formula  symmetry  case  method  remark  result
Fe9PtNi2  P4/mmm  -  MACE-MPA-0 (machine-learned potential)  -  elastic stiffness constant C44 120.2 GPa
rhombohedral ordered NaTa0.5Nb0.5O3  #148  -1% uniaxial strain along [0001]  PET-MAD-S 1.6 (machine-learned potential)  -  strain energy per atom 0.763 meV per atom; axial stress under uniaxial loading (tensile positive) -2.038 GPa
orthorhombic ordered NiGe0.5Si0.5  #26  -  SevenNet-0 (machine-learned potential)  -  cell volume per atom 12.9 Å³/atom
rhombohedral ordered Ge1.5Si1.5N4  #146  -4.5% biaxial strain in the (0001) plane, other dimensions held  GLLB-SC  doubtful  harmonic mean of the directional hole effective masses 1.398 m_e